Computed values

[r²SCAN] Ta4SnC2P(11-20) surface (P-6m2, #187), 8.1 Å thick layer: electronic DOS in a window of about ±0.2 eV centered on the Fermi energy = 0.495 states/eV per atom
[GGA-PBEsol] Ra2LuMoO6 (Fm-3m), (110) surface, 11.8 Å film: electronic DOS in a window of about ±0.2 eV centered on the Fermi energy = 0.522 states/eV per atom
[vdW-DF2] Sc3Te4 (C2/m), (001) surface, 12.6 Å film: electronic DOS in a window of about ±0.2 eV centered on the Fermi energy = 0.575 states/eV per atom
[BLYP] CaNbO3(0 0 1) surface (Pnma, #62), 8.2 Å thick layer: electronic DOS in a window of about ±0.2 eV centered on the Fermi energy = 0.357 states/eV per atom
[DFT-LDA] Ni2MnGa(1 0 0) surface (I4/mmm, #139), 7.5 Å thick layer: electronic DOS in a window of about ±0.2 eV centered on the Fermi energy = 0.760 states/eV per atom, spin polarisation near the Fermi level = -16.72 %, maximum spin magnetic moment on a single atom = 3.682 Bohr magnetons
[GGA-PBEsol] Cr2Pt6B, slab cut parallel to the (111) plane, film thickness ~14 Å, plane indexed on the ordered lattice, W replacing the outermost Cr atoms: electronic DOS in a window of about ±0.2 eV centered on the Fermi energy = 0.766 states/eV per atom, spin polarisation near the Fermi level = 57.72 %, maximum spin magnetic moment on a single atom = 3.475 Bohr magnetons
[HSEsol+SOC] Rh2In2Sn, slab cut parallel to the (10-10) plane, thickness t ≈ 8 Å (ordered-cell indices): electronic DOS in a window of about ±0.2 eV centered on the Fermi energy = 0.401 states/eV per atom
[GGA-PBEsol] Y3Rh2Au3(10-10) surface (P-62m, #189), 6.2 Å thick layer: electronic DOS in a window of about ±0.2 eV centered on the Fermi energy = 0.567 states/eV per atom
[DFT-LDA] La2AgIn3 (P3m1), (11-20) surface, 4.9 Å film: electronic DOS in a window of about ±0.2 eV centered on the Fermi energy = 1.125 states/eV per atom
[DFT-LDA] Sn2HgBi2 (P-1, #2): electronic DOS in a window of about ±0.2 eV centered on the Fermi energy = 0.479 states/eV per atom
[r²SCAN] TiTa2Ru4Al(11-20) surface (R-3m, #166), 10.9 Å thick layer: electronic DOS in a window of about ±0.2 eV centered on the Fermi energy = 0.468 states/eV per atom
[r²SCAN+SOC] BaPtGa2(11-20) surface (R-3m, #166), 8.6 Å thick layer: electronic DOS in a window of about ±0.2 eV centered on the Fermi energy = 0.772 states/eV per atom
[HSE] SrAg2GaSi(1 0 0) surface (I4mm, #107), 6.7 Å thick layer: electronic DOS in a window of about ±0.2 eV centered on the Fermi energy = 0.473 states/eV per atom
[GGA-PBEsol] V3Mn2Al2(10-11) surface (R-3m, #166), 3.5 Å thick layer: electronic DOS in a window of about ±0.2 eV centered on the Fermi energy = 1.100 states/eV per atom, spin polarisation near the Fermi level = 4.91 %, maximum spin magnetic moment on a single atom = 3.505 Bohr magnetons
[GGA-PBEsol] Sc4GaC2Bi(11-20) surface (P-6m2, #187), 5.0 Å thick layer: electronic DOS in a window of about ±0.2 eV centered on the Fermi energy = 0.465 states/eV per atom
[r²SCAN] FeCu2Al4(10-11) surface (R-3m, #166), 10.5 Å thick layer: electronic DOS in a window of about ±0.2 eV centered on the Fermi energy = 0.389 states/eV per atom
[HSE] Ti3PdAl2, slab cut parallel to the (100) plane, ~10 Å slab cut parallel to the {110} planes of the tetragonal parent structure: electronic DOS in a window of about ±0.2 eV centered on the Fermi energy = 0.802 states/eV per atom
[HSE] TiV5(1 0 0) surface (Cmmm, #65), 6.4 Å thick layer: electronic DOS in a window of about ±0.2 eV centered on the Fermi energy = 0.994 states/eV per atom
[HSE12s] Hf4NbC2N3(0 1 0) surface (Cm, #8), 9.0 Å thick layer: electronic DOS in a window of about ±0.2 eV centered on the Fermi energy = 0.258 states/eV per atom
[GGA-PBEsol] PdAg3, (100) film, about 12 Å thick ({0001} on the underlying hexagonal axes), with Li for the outermost Ag: electronic DOS in a window of about ±0.2 eV centered on the Fermi energy = 0.267 states/eV per atom
[HSE] V7Co6 (R-3m), (10-11) surface, 4.0 Å film: electronic DOS in a window of about ±0.2 eV centered on the Fermi energy = 0.562 states/eV per atom
[r²SCAN] MgIn2(10-10) surface (P-62m, #189), 4.8 Å thick layer (remark: doubtful): electronic DOS in a window of about ±0.2 eV centered on the Fermi energy = 0.520 states/eV per atom
[WC] Mg8La, slab cut parallel to the (110) plane, ~14 Å thick ({100} of the parent cubic lattice), outermost Mg replaced by Cd: electronic DOS in a window of about ±0.2 eV centered on the Fermi energy = 0.515 states/eV per atom
[optPBE-vdW] HfTi2V2N5 (I4/mmm), (110) surface, 8.5 Å film: electronic DOS in a window of about ±0.2 eV centered on the Fermi energy = 0.598 states/eV per atom
[r²SCAN] PdNi4(1 0 0) surface (C2/m, #12), 7.2 Å thick layer: electronic DOS in a window of about ±0.2 eV centered on the Fermi energy = 0.977 states/eV per atom, spin polarisation near the Fermi level = -72.01 %, maximum spin magnetic moment on a single atom = 0.874 Bohr magnetons
[HSE] Ca3Pd2Ga3Ge(10-10) surface (P-62m, #189), 18.8 Å thick layer: electronic DOS in a window of about ±0.2 eV centered on the Fermi energy = 0.287 states/eV per atom
[GGA-PBEsol] YCuBC(1 0 0) surface (P4/nmm, #129), 7.1 Å thick layer: electronic DOS in a window of about ±0.2 eV centered on the Fermi energy = 0.411 states/eV per atom
[TM] Ti3Pd3Ge2Si (P-62m, #189): electronic DOS in a window of about ±0.2 eV centered on the Fermi energy = 0.472 states/eV per atom
[r²SCAN] Pt6Ag5 (C2/m), (100) surface, 7.4 Å film: electronic DOS in a window of about ±0.2 eV centered on the Fermi energy = 0.869 states/eV per atom
[GGA-PBEsol] Ti4WRu3(1 1 0) surface (P4/mmm, #123), 10.8 Å thick layer: electronic DOS in a window of about ±0.2 eV centered on the Fermi energy = 0.880 states/eV per atom
[vdW-DF-cx] LaYAsSb(11-20) surface (R3m, #160), 10.8 Å thick layer: electronic DOS in a window of about ±0.2 eV centered on the Fermi energy = 0.355 states/eV per atom
[HSE] RhNi5Cu6 (P2/m), (001) surface, 18.4 Å film: electronic DOS in a window of about ±0.2 eV centered on the Fermi energy = 0.202 states/eV per atom